Q: What does r2SCAN give for Pt substituting for V in YVO4 (space group I41/amd) (25% Pt)?
A: The a-axis lattice constant is 7.132 Å, the unit cell dimension c is 6.446 Å, the average bond length at the dopant site (4 nearest neighbors) is 1.874 Å and the ΔV/V (per-atom volumes) is 2.417 %.

Q: What does r2SCAN give for Pb on the W site (PbW) in orthorhombic WP (sublattice concentration 1/16)?
A: The a-axis lattice constant is 5.832 Å, the cell parameter along the b axis is 3.302 Å, the unit cell dimension c is 6.237 Å, the average bond length at the dopant site (6 nearest neighbors) is 2.699 Å and the ΔV/V (per-atom volumes) is 3.271 %.

Task: estimate the r2SCAN result for Pt on the B site (PtB) (site 2 of 4) in B₃Si (space group Imma, no. 74) (sublattice concentration 1/24).
Answer: a-axis lattice constant 8.440 Å, cell parameter along the b axis 12.87 Å, unit cell dimension c 6.229 Å, average bond length at the dopant site (6 nearest neighbors) 2.149 Å and ΔV/V (per-atom volumes) 3.813 %

Task: estimate the r2SCAN result for černýite (SnCdCu₂S₄).
Answer: a-axis lattice constant 5.584 Å and unit cell dimension c 10.87 Å
When it is measured, a = 5.586, c = 10.834 Å (stannite, 300 K).

Task: estimate the r2SCAN result for Pt on the Au site (PtAu) (site 4 of 4) in Sn₃In₃Au₄ (space group P3m1, no. 156) (25% Pt doping).
Answer: a-axis lattice constant 4.459 Å, unit cell dimension c 13.37 Å, average bond length at the dopant site (8 nearest neighbors) 2.776 Å and ΔV/V (per-atom volumes) -2.734 %

Task: estimate the r2SCAN result for Sb on the Si site (SbSi) in Ir₂Si (space group Pnma, no. 62) (sublattice concentration 1/8).
Answer: a-axis lattice constant 5.333 Å, cell parameter along the b axis 4.017 Å, unit cell dimension c 7.746 Å, average bond length at the dopant site (7 nearest neighbors) 2.595 Å and ΔV/V (per-atom volumes) 2.835 %

Q: What does r2SCAN give for Sr2Ir4SnSb3 (space group C222)?
A: The a-axis lattice constant is 6.335 Å, the cell parameter along the b axis is 6.346 Å and the unit cell dimension c is 10.91 Å.

Q: What does r2SCAN+D3(BJ) give for Hf3Ti2Se9Te (space group P3m1)?
A: The a-axis lattice constant is 3.696 Å and the unit cell dimension c is 31.04 Å.

Q: What does r2SCAN give for an isolated sheet of Mo₆Ta₆S₁₁NSe₁₂?
A: The a-axis lattice constant is 11.52 Å, the cell parameter along the b axis is 20.01 Å and the geometric thickness (center to center of the outermost atoms) is 3.421 Å.

Task: estimate the PBEsol result for Na₂CN₂ (space group C2/m, no. 12).
Answer: a-axis lattice constant 5.017 Å, cell parameter along the b axis 4.949 Å, unit cell dimension c 5.480 Å, density 2.222 g/cm³, mean distance to the closest neighbouring atom 1.707 Å and average distance between C and its 2 nearest neighbours 1.242 Å

Q: What does r2SCAN give for Sb on the Sn site (SbSn) (next to 3 S, 2 Se and 1 Te) in ordered SnS₀.₇₅Se₀.₅Te₀.₇₅ (space group Cm, no. 8) (sublattice concentration 1/8)?
A: The a-axis lattice constant is 13.26 Å, the cell parameter along the b axis is 8.064 Å, the unit cell dimension c is 7.732 Å, the average bond length at the dopant site (6 nearest neighbors) is 2.745 Å and the ΔV/V (per-atom volumes) is 0.140 %.

Task: estimate the r2SCAN result for Zr on the Y site (ZrY) in AgYS₂ (space group P2₁2₁2₁, no. 19) (12.5% Zr doping).
Answer: a-axis lattice constant 4.028 Å, cell parameter along the b axis 6.621 Å, unit cell dimension c 13.12 Å, average bond length at the dopant site (6 nearest neighbors) 2.638 Å and ΔV/V (per-atom volumes) -1.577 %

Task: estimate the r2SCAN result for Hg on the Cu site (HgCu) in CuAgNa₄P₂ (space group C2/m, no. 12) (sublattice concentration 1/4).
Answer: a-axis lattice constant 7.015 Å, cell parameter along the b axis 8.639 Å, unit cell dimension c 5.472 Å, average bond length at the dopant site (2 nearest neighbors) 2.440 Å and ΔV/V (per-atom volumes) 1.964 %

Task: estimate the HSE06 result for ordered GeSe₀.₅Te₀.₅ (space group R3m, no. 160).
Answer: a-axis lattice constant 4.054 Å, unit cell dimension c 21.29 Å, density 5.784 g/cm³, mean distance to the closest neighbouring atom 2.726 Å and minimum interatomic distance 2.663 Å

Task: estimate the r2SCAN result for Au on the Pd site (AuPd) (site 1 of 4) in Ag₂Pd₉Mo (space group P4/mmm, no. 123) (sublattice concentration 1/18).
Answer: a-axis lattice constant 3.946 Å, unit cell dimension c 11.85 Å, average bond length at the dopant site (12 nearest neighbors) 2.753 Å and ΔV/V (per-atom volumes) 0.737 %

Task: estimate the r2SCAN result for B substituting for In in zinc-blende InAs (space group F-43m) (1 in 16).
Answer: a-axis lattice constant 6.022 Å, average bond length at the dopant site (4 nearest neighbors) 2.169 Å and ΔV/V (per-atom volumes) -4.186 %

Task: estimate the r2SCAN result for Sn₃Cu₄Au (space group Pmm2, no. 25).
Answer: a-axis lattice constant 4.167 Å, cell parameter along the b axis 5.006 Å and unit cell dimension c 6.915 Å

Task: estimate the r2SCAN result for Au on the Ru site (AuRu) in Ga₃Ru₂Ca (space group Cmcm, no. 63) (sublattice concentration 1/8).
Answer: a-axis lattice constant 9.716 Å, cell parameter along the b axis 7.867 Å, unit cell dimension c 5.714 Å, average bond length at the dopant site (8 nearest neighbors) 2.709 Å and ΔV/V (per-atom volumes) 0.920 %

Q: What does r2SCAN give for Ca on the Ba site (CaBa) in scheelite-type WBaO₄ (sublattice concentration 1/8)?
A: The a-axis lattice constant is 5.606 Å, the unit cell dimension c is 12.49 Å, the average bond length at the dopant site (8 nearest neighbors) is 2.594 Å and the ΔV/V (per-atom volumes) is -2.870 %.

Q: What does r2SCAN give for Sc on the K site (ScK) in rhombohedral perovskite NbKO₃ (sublattice concentration 1/7)?
A: The a-axis lattice constant is 5.676 Å, the unit cell dimension c is 6.952 Å and the ΔV/V (per-atom volumes) is -0.744 %.

Task: estimate the r2SCAN result for Zn₈Cu₄Ag (space group C2/m, no. 12).
Answer: a-axis lattice constant 9.819 Å, cell parameter along the b axis 8.462 Å and unit cell dimension c 4.981 Å

Task: estimate the r2SCAN result for Al substituting for Ge (6-fold site) in BaGe7P12 (space group R-3) (1 in 14).
Answer: a-axis lattice constant 12.73 Å, unit cell dimension c 9.329 Å, average bond length at the dopant site (6 nearest neighbors) 2.546 Å and ΔV/V (per-atom volumes) -0.031 %

Task: estimate the HSE06 result for KHCl₂ (space group C2/m, no. 12).
Answer: a-axis lattice constant 8.529 Å, cell parameter along the b axis 4.924 Å, unit cell dimension c 6.641 Å, density 1.462 g/cm³, mean distance to the closest neighbouring atom 1.960 Å and average distance between K and its 6 nearest neighbours 3.192 Å

Task: estimate the r2SCAN result for PdRh₅Se₈ (space group I-4m2, no. 119).
Answer: a-axis lattice constant 7.323 Å and unit cell dimension c 10.36 Å

Task: estimate the r2SCAN result for CdGeAs2 (space group P-4m2).
Answer: a-axis lattice constant 4.070 Å, unit cell dimension c 6.144 Å, density 5.464 g/cm³, mean distance to the closest neighbouring atom 2.519 Å and average distance between Ge and its 4 nearest neighbours 2.486 Å
In the lab, CdGeAs2 (chalcopyrite, I-42d) shows a density of 5.6 g/cm³ (298 K, crystalline).

Q: What does r2SCAN give for Zr on the Al site (ZrAl) (site 1 of 2) in D022 Al₃Ti (sublattice concentration 1/27)?
A: The a-axis lattice constant is 3.860 Å, the unit cell dimension c is 8.539 Å, the average bond length at the dopant site (12 nearest neighbors) is 2.881 Å and the ΔV/V (per-atom volumes) is 1.619 %.

Q: What does r2SCAN give for Ge on the Sb site (GeSb) in ordered YAs₀.₇₅Sb₀.₂₅ (space group Cmmm, no. 65) (sublattice concentration 1/4)?
A: The a-axis lattice constant is 8.362 Å, the cell parameter along the b axis is 11.81 Å, the unit cell dimension c is 4.164 Å, the average bond length at the dopant site (6 nearest neighbors) is 2.922 Å and the ΔV/V (per-atom volumes) is -1.066 %.

Task: estimate the r2SCAN result for Sc₅Y₃N₈ (space group P2/m, no. 10).
Answer: a-axis lattice constant 5.704 Å, cell parameter along the b axis 3.291 Å and unit cell dimension c 10.91 Å

Task: estimate the r2SCAN+D3(BJ) result for HfTiS2Se2 (space group P2/m).
Answer: a-axis lattice constant 5.973 Å, cell parameter along the b axis 3.579 Å and unit cell dimension c 6.195 Å

Task: estimate the r2SCAN result for BiSn₂Sr₂ (space group Cmmm, no. 65).
Answer: a-axis lattice constant 4.550 Å, cell parameter along the b axis 16.01 Å, unit cell dimension c 4.639 Å, density 6.111 g/cm³, mean distance to the closest neighbouring atom 3.153 Å and minimum interatomic distance 2.855 Å

Q: What does HSE06 give for Se on the W site (SeW) in W₂Ba₃O₉ (space group R-3c, no. 167) (sublattice concentration 1/4)?
A: The a-axis lattice constant is 10.08 Å, the unit cell dimension c is 14.22 Å, the average bond length at the dopant site (3 nearest neighbors) is 1.720 Å and the ΔV/V (per-atom volumes) is -0.551 %.

Task: estimate the r2SCAN result for B on the N site (BN) (site 2 of 5) in ordered Hf₀.₆Zr₀.₂Ti₀.₂N (space group R3m, no. 160) (sublattice concentration 1/20).
Answer: a-axis lattice constant 3.188 Å, unit cell dimension c 38.89 Å, average bond length at the dopant site (6 nearest neighbors) 2.272 Å and ΔV/V (per-atom volumes) 0.922 %